[r2SCAN] tetragonal perovskite SnTiO3 (P4mm), Al substituting for Sn, 1 in 8 (remark: doubtful): net spin magnetic moment per cell = 1 Bohr magnetons
[r2SCAN] MnGa12 (Im-3), Co substituting for Mn, 1 in 4 (remark: doubtful: two programs disagree under PBEsol): net spin magnetic moment per cell = 7.028 Bohr magnetons, largest atomic spin magnetic moment = 3.350 Bohr magnetons
[PBEsol] Cd4Zn4S7Se (P3m1, No. 156), Cu at the Zn position (site 3 of 4), 1/12 substitution (remark: doubtful): net spin magnetic moment per cell = 0.469 Bohr magnetons, largest atomic spin magnetic moment = 0.154 Bohr magnetons
[PBEsol] Si2CN4 (Pc, No. 7), Cr at the Si position, 1/8 substitution (remark: doubtful: it relaxed to a cell whose proportions differ from the given one's by over 8%): net spin magnetic moment per cell = 2 Bohr magnetons, largest atomic spin magnetic moment = 1.438 Bohr magnetons
[vdW-DF2] Al2B5N7 (R3m, No. 160), C at the N position (site 4 of 7), with 3.57% carbon (remark: doubtful): net spin magnetic moment per cell = 0.183 Bohr magnetons, largest atomic spin magnetic moment = 0.020 Bohr magnetons
[OFR2] Sc2InGa2N5 (R-3m, No. 166), neutral vacant Sc site, 40-atom supercell (remark: doubtful: the moment doesn't fit the electron count, so bands are partly filled on this k-mesh): net spin magnetic moment per cell = 1.935 Bohr magnetons, largest atomic spin magnetic moment = 0.164 Bohr magnetons
[LDA+U] thortveitite-type Zn2V2O7, Co at the vanadium position, with 16.7% cobalt: net spin magnetic moment per cell = 4 Bohr magnetons, largest atomic spin magnetic moment = 2.642 Bohr magnetons
[HSE06] Ruddlesden–Popper Sr3V2O7, Sc at the Sr position (9-fold site), 1/12 substitution: net spin magnetic moment per cell = 9 Bohr magnetons, largest atomic spin magnetic moment = 1.535 Bohr magnetons